Compound	Symmetry	Case	Theory	Result
2H-niobium(IV) selenide	-	two-dimensional structure, layer count 3	r²SCAN+D3(BJ)	mean distance to the nearest neighbour 2.597 Å; height between the outermost atoms 15.98 Å; mean spacing of the layers 6.322 Å
B6 C3 S2 Se1	-	Sb at the S position in a sheet, 1-in-6 replacement	GGA-PBEsol	lattice constant a 4.997 Å; height between the outermost atoms 3.353 Å; mean distance from the doped site to its 3 nearest neighbours 2.301 Å; change in area per atom 0.622 %
Li1 Na2	Cmcm	-	r²SCAN	volume 32.2 Å³ per atom
I1 Mo1 P1	P6₃mc	-	PBE+D3(BJ)	density of states within about 0.4 eV of the Fermi level 0.279 states/eV per atom; shear modulus (Hill average) 58.44 GPa; Young's modulus (Hill average) 138.2 GPa; elastic constant C11 174.8 GPa; elastic constant C12 37.32 GPa; elastic constant C13 20.16 GPa